DFT results

ScZrCu4Ga2 (space group P-6m2), (11-20) surface, 10.4 Å film
functional: LDA
remark: doubtful: it includes the strain energy of another functional's geometry
surface energy: 2.02 J m-2

Al₉Nb₂Ta (space group C2/m), (100) surface plane, 8.5 Å film
functional: BEEF-vdW
remark: doubtful: it includes the strain energy of another functional's geometry
surface energy: 2.37 J m-2

AuRuTi₂ (space group P4/mmm), (110) surface plane, 8.6 Å film
functional: HSE06
remark: doubtful: it includes the strain energy of another functional's geometry
surface energy: 1.82 J m-2

CaPd₂Sn (space group Pmmn), (100) surface plane, 11.4 Å film
functional: LDA
remark: doubtful: it includes the strain energy of another functional's geometry
surface energy: 1.15 J m-2

Au₂PdZn₆ (space group C2/m), (100) surface plane, 12.5 Å film
functional: PBEsol
surface energy: 1.34 J m-2

Sc2SbSe (space group Pnma), (100) surface, 16.9 Å film
functional: HSE06
remark: doubtful: it includes the strain energy of another functional's geometry
surface energy: 1.19 J m-2

BaIn₃Mg (space group I-4m2), (100) surface plane, 7.2 Å film
functional: vdW-DF-C09
remark: doubtful: it includes the strain energy of another functional's geometry
surface energy: 0.94 J m-2

Mg2Cd3S3Se2 (space group Imm2), (100) surface, 4.2 Å film
functional: AM05
surface energy: 0.38 J m-2

NiP₂W (space group P6₃/mmc), (10-10) surface plane, 5.7 Å film
functional: PET-OMat-S (machine-learned potential)
surface energy: 1.54 J m-2

SrMg2PtGe (space group I4mm), (100) surface, 4.4 Å film
functional: HSE06
remark: doubtful: it includes the strain energy of another functional's geometry
surface energy: 0.92 J m-2

FePt4Pd4 (space group I4/mmm), (100) surface, 8.2 Å film
functional: vdW-DF-cx
remark: doubtful: it includes the strain energy of another functional's geometry
surface energy: 2.59 J m-2

BaMgAg2In (space group I-4m2), (100) surface, 9.0 Å film
functional: HSE06
remark: doubtful: it includes the strain energy of another functional's geometry
surface energy: 0.64 J m-2

TaTi (space group P4/nmm), (100) surface plane, 14.7 Å film
functional: SevenNet-l3i5 (machine-learned potential)
surface energy: 1.79 J m-2

LaCuAuGe2 (space group I-4m2), (100) surface, 6.4 Å film
functional: r2SCAN
surface energy: 1.26 J m-2

GeTaTi (space group I4/mmm), (001) surface plane, 21.2 Å film
functional: PET-OMat-S (machine-learned potential)
surface energy: 1.20 J m-2

LiLa2TaO6 (space group R-3), (11-20) surface, 5.7 Å film
functional: HSE06
remark: doubtful: it includes the strain energy of another functional's geometry
surface energy: 0.95 J m-2

Pd₂Ta (space group I4/mmm), (001) surface plane, 12.5 Å film
functional: optPBE-vdW
surface energy: 2.04 J m-2

Ga₄ScTi₂ (space group I4/mmm), (101) surface plane, 4.2 Å film
functional: HSE06
remark: doubtful: it includes the strain energy of another functional's geometry
surface energy: 1.60 J m-2

Ge₂NbSc₂Ta (space group P-4m2), (001) surface plane, 14.7 Å film
functional: PBEsol
surface energy: 1.16 J m-2

LaMnSi (space group P4/nmm), (100) surface plane, 8.0 Å film
functional: PBEsol
surface energy: 1.32 J m-2

Ga₅Mg (space group C2/m), (110) surface plane, 7.3 Å film
functional: LDA
remark: doubtful: it includes the strain energy of another functional's geometry
surface energy: 0.53 J m-2

GeNi₅ (space group C2/m), (100) surface plane, 11.0 Å film
functional: HSE06
remark: doubtful: it includes the strain energy of another functional's geometry
surface energy: 1.50 J m-2

Ga3PAs2 (space group Cc), (010) surface, 11.8 Å film
functional: PBEsol+D3(BJ)
remark: doubtful: it includes the strain energy of another functional's geometry
surface energy: 1.06 J m-2

Co₅Mn₃Ni₂ (space group P4/mmm), (110) surface plane, 6.9 Å film
functional: PET-OMat-S (machine-learned potential)
remark: not the ground state
surface energy: 2.28 J m-2